Calculated properties

Within r2SCAN meta-GGA, GdY3O6 (space group C2) (at 300 K) is found to have a median mean free path of heat-carrying phonons of 140 nm, a median group velocity of heat-carrying phonons of 3.1 km/s and a median heat-carrier lifetime of 35 ps.
Within r2SCAN meta-GGA, Sm2(CN2)3 (space group C2/m) (at 600 K) is found to have a median mean free path of heat-carrying phonons of 16 nm, a median group velocity of heat-carrying phonons of 2.8 km/s and a median heat-carrier lifetime of 4.9 ps.
Within r²SCAN+U, SrFe₃O₁₃P₃ (space group P2₁/m, monoclinic) (at T = 600 K) is found to have a median mean free path of heat-carrying phonons of 7.2 nm, a median group velocity of heat-carrying phonons of 2.6 km/s and a median heat-carrier lifetime of 2.6 ps.
beta-LaSc₃B₄O₁₂ (at T = 300 K) was studied in r2SCAN meta-GGA, where its median mean free path of heat-carrying phonons equals 5.3 nm, its median group velocity of heat-carrying phonons equals 2.7 km/s and its median heat-carrier lifetime equals 2.0 ps.